DFT results

Task: estimate the HSE06 hybrid DFT result for a thin film exposing the (001) face of Na1 P1 (thickness t ≈ 10 Å).
Answer: ionisation energy 2.95 eV

Q: What does r2SCAN+rVV10 give for Cr1 Se6 Zr3 [R-3, #148]?
A: The electronic DOS in a window of about ±0.4 eV centered on the Fermi energy is 0.435 states/eV per atom, the spin polarization ratio near the Fermi energy is 7.34 % and the maximum local spin moment is 3.728 μB.

Task: estimate the PET-OMat-S (machine-learned potential) result for the (010) surface of CrNiP [Pnma] (5.2 Å film) (remark: not the ground state).
Answer: surface formation energy 1.83 J/m²

Task: estimate the SevenNet-l3i5 (machine-learned potential) result for O1 Si1 Ti3 [Cmcm, #63].
Answer: lowest zone-centre optic mode frequency (negative when imaginary) 119.4 cm^-1

Q: What does v2-sregTM give for the (001) surface of V4Al5 [I4/mmm] (3.5 Å film)?
A: The calculated band gap is 0.00 eV.

Q: What does HSE06 hybrid DFT give for the (100) facet of Cs1 Cu1 F3 [I4/mcm, #140] (6.5 Å thick film) (remark: doubtful: it includes the strain energy of another functional's geometry)?
A: The surface formation energy is 0.21 J/m².

Task: estimate the DFT-LDA result for the neutral titanium vacancy in Al1 Fe1 Ni1 Ti1 [F-43m, #216] (32-atom cell, chemical potentials of the pure elements) (remark: doubtful: it includes the strain energy of another functional's geometry).
Answer: E_f 4.23 eV

Q: What does HSE06 hybrid DFT give for the (110) facet of ordered TiGe0.5Si1.5 [Pmm2, #25] (6.7 Å thick film) (remark: doubtful: it includes the strain energy of another functional's geometry)?
A: The surface formation energy is 1.51 J/m².

Q: What does HSE06 hybrid DFT give for the (100) surface of Y2Sc5N7 [C2/m] (10.2 Å film)?
A: The avg. NN distance r_NN is 2.164 Å, the film thickness measured between the outermost atomic centers is 9.614 Å and the min. internuclear distance is 2.109 Å.

Q: What does r2SCAN meta-GGA give for the (100) surface of CaPd2Sn [Pna21] (3.7 Å film)?
A: The avg. NN distance r_NN is 2.638 Å, the film thickness measured between the outermost atomic centers is 2.635 Å and the min. internuclear distance is 2.557 Å.

Q: What does r2SCAN meta-GGA give for the (11-20) facet of Ba1 Ge1 Pd2 [P63/mmc, #194] (8.8 Å thick film)?
A: The avg. NN distance r_NN is 2.701 Å, the film thickness measured between the outermost atomic centers is 7.117 Å and the min. internuclear distance is 2.506 Å.

Q: What does GGA-PBEsol give for Ag1 Cu3 Ni2 Sn2 [R-3m, #166] (remark: without LO-TO splitting)?
A: The highest phonon wavenumber at q = 0 (without LO–TO splitting) is 217 cm^-1.